DFT results

According to r²SCAN+rVV10, AgIrCl₆ (space group C2, no. 5) has a total magnetic moment per atom of 0.00 Bohr magnetons per atom.